Simulation summary

Q: What does r2SCAN+rVV10 give for the reaction O-SnMe(NMe2)2* + O3 → O-Sn(NMe2)2(OOOMe)* (oxidant's insertion; following O-H* + SnMe(NMe2)3 → O-SnMe(NMe2)2* + HNMe2; the grafted Sn is bonded to one O of the surface) on α-cristobalite SiO2(101) terminated by 4.9 non-geminal single silanol groups per nm² (1.63 nm² slab cell) (remark: not checked against measurements; a spin crossing wasn't calculated; a structure isn't fully relaxed; its electronic state is in doubt; one determinant describes ozone poorly; the surface has already gained unpaired spins)?
A: The activation barrier from the adsorbed state is 1.03 eV.